{"formula": "Rh", "sg": "Fm-3m", "case": "randomly placed Re atoms on Rh sites, 12.0 per 100 lattice sites", "xc": "DFT-PBEsol", "closest Re···Re contact [Å]": 2.62, "minimum interatomic distance r_min for Re-Rh pairs [Å]": 2.60, "closest Rh···Rh contact [Å]": 2.61}